First-principles data

Cr3Hf2Si [P63/mmc, no. 194], substitutional Zr on the Hf site (Zr(Hf)), 1/12 substitution by optB88-vdW -> density of states within about 0.4 eV of the Fermi level 0.909 states/eV per atom
AlPd2Sc4 [R-3m, no. 166], (0001) surface, 7.3 Å thick by PBEsol -> density of states within about 0.2 eV of the Fermi level 0.815 states/eV per atom